Simulation summary

Task: estimate the r2SCAN+U result for Cu16FeIn7O32 [C2].
Answer: formation energy per atom -1.10 eV atom⁻¹

Q: What does r2SCAN+rVV10 give for tetragonal Rb2NiO2 [I4/mmm]?
A: The formation energy per atom is -1.32 eV atom⁻¹.

Q: What does r2SCAN give for Hf5VSb2 [I4/mcm]?
A: The formation energy per atom is -0.43 eV atom⁻¹.

Q: What does rev-vdW-DF2 give for orthorhombic BiOS [Cmce]?
A: The formation energy per atom is -0.88 eV atom⁻¹.

Q: What does r2SCAN+rVV10 give for melilite-type Ba2MgGe2O7?
A: The formation energy per atom is -2.64 eV atom⁻¹.

Task: estimate the r2SCAN result for tetragonal ZrHg2 [I4/mmm].
Answer: formation energy per atom -0.15 eV atom⁻¹

Q: What does r2SCAN give for tetragonal Ca4Al6CrO16 [I-4]?
A: The formation energy per atom is -3.13 eV atom⁻¹.

Task: estimate the r2SCAN+rVV10 result for monoclinic AgAlP2S6 [C2].
Answer: formation energy per atom -0.54 eV atom⁻¹

Task: estimate the r2SCAN result for trigonal CaAl2Ge2 [P-3m1].
Answer: formation energy per atom -0.48 eV atom⁻¹

Q: What does r2SCAN give for Cu8Ag [I4/mmm]?
A: The formation energy per atom is 0.05 eV atom⁻¹.

Task: estimate the HSE06 result for triclinic Mg4Mn5Te3O18 [P-1].
Answer: formation energy per atom -1.89 eV atom⁻¹

Q: What does r2SCAN give for cubic Pt2ZnAl [Fm-3m]?
A: The formation energy per atom is -0.81 eV atom⁻¹.

Task: estimate the PBEsol result for monoclinic La2C2Se [C2/c].
Answer: formation energy per atom -0.93 eV atom⁻¹

Q: What does r2SCAN+U give for rhombohedral CaZrMo(PO4)3 [R3c]?
A: The formation energy per atom is -2.88 eV atom⁻¹.

Task: estimate the r2SCAN result for rhombohedral Ba24Bi15O60(AsO4) [R3m].
Answer: formation energy per atom -1.95 eV atom⁻¹

Q: What does r2SCAN+rVV10 give for tetragonal Ni11Ge2Te4 [P4mm]?
A: The formation energy per atom is -0.22 eV atom⁻¹.

Q: What does r2SCAN+rVV10 give for Ag4Zn3 [I4/mmm]?
A: The formation energy per atom is -0.03 eV atom⁻¹.

Q: What does r2SCAN give for tetragonal BaAu12 [I4/mmm]?
A: The formation energy per atom is -0.22 eV atom⁻¹.

Q: What does PBEsol give for Zr3Ta2C5 [R-3m]?
A: The formation energy per atom is -0.86 eV atom⁻¹.

Task: estimate the r2SCAN+rVV10 result for hcp Zn [P63/mmc] (without spin polarization).
Answer: formation energy per atom 0.00 eV atom⁻¹

Task: estimate the HSEsol result for tetragonal BeZnGe2Sb4 [I-42m].
Answer: formation energy per atom -0.01 eV atom⁻¹

Task: estimate the r2SCAN result for trigonal Nd2TeS2 [P-3m1].
Answer: formation energy per atom -2.19 eV atom⁻¹

Q: What does r2SCAN give for Pt3Sb [I4/mmm]?
A: The formation energy per atom is -0.10 eV atom⁻¹.

Q: What does r2SCAN give for orthorhombic Mn4FeGa [Cmmm] (without spin polarization)?
A: The formation energy per atom is 0.49 eV atom⁻¹.